Calculated properties

* bare monoclinic HfO2(-111), C atom (bonded to 2 H, O and C; one of 4 alike) of intact adsorbed Si(OEt)4, coverage 0.76 per nm²: r2SCAN on r2SCAN+rVV10 geometries Bader charge of C (ground state) 0.47 e, Bader charge of C (with the core hole, counting its charge) -0.59 e, adsorbate's gain of Bader electrons with the core hole (which overstates the charge transfer) 0.15, range of the initial-state C 1s shifts over the like atoms (highest less lowest) 0.16 eV